DFT results

formula	symmetry	case	method	remark	mean density of states in a window of roughly ±0.4 eV centred on EF [states/eV per atom]
Ca1 Rh8 Sr3	Cm, monoclinic	-	HSE12s	doubtful: the average over energy may be far from the value at the Fermi level itself, and can even change the other way	0.580
B13C2	R-3m	O substituting for B (next to 5 B and 1 C), 1 in 52	HSE06	-	0.110
Ca2MgAu3Al4	C222	Sn substituting for Al (site 3 of 3), 1 in 12	HSE06	-	0.424
Ba2 Cd1	I4/mmm, tetragonal	Al-for-Cd substitution (Al_Cd), 1 in every 9 substituted	HSE06	-	0.845